Calculated properties

## HgGeS in P2_1/m, no. 11, temperature: 600, bands: hse06, doping: 20
Boltzmann transport with scattering in proportion to the density of states (r2SCAN's bands fitted to HSE06's, with spin-orbit coupling) results
Seebeck coefficient at 600 K and an electron concentration of 10²⁰ cm⁻³ with a scattering rate proportional to the density of states: -60 μV/K
Seebeck coefficient at 600 K and a hole concentration of 10²⁰ cm⁻³ (scattering rate proportional to the DOS): 83 μV/K

## PbHgS in P2_1/m, no. 11, temperature: 600, bands: hse06, doping: 20
Boltzmann transport with scattering in proportion to the density of states (r2SCAN's bands fitted to HSE06's, with spin-orbit coupling) results
Seebeck coefficient at 600 K and an electron concentration of 10²⁰ cm⁻³ with a scattering rate proportional to the density of states: -89 μV/K
Seebeck coefficient at 600 K and a hole concentration of 10²⁰ cm⁻³ (scattering rate proportional to the DOS): 144 μV/K